Task: estimate the DD-PBE0 on HSE06 geometries result for a technetium atom occupying a titanium lattice site (TcTi) in rutile titanium(IV) oxide (P4$_2$/mnm, #136) (charge 0, spin 3/2, about D2h symmetry, nucleus: Tc with 6 O at 1.99 to 2.00 Å, part of the defect and with the most spin) (remark: transition-metal guests' couplings missed their lab check; the orbital term is left out, and may be large).
Answer: ⁹⁹Tc Fermi contact coupling -301 MHz and technetium-99 anisotropic hyperfine coupling b (A∥ = a + 2b) 3.88 MHz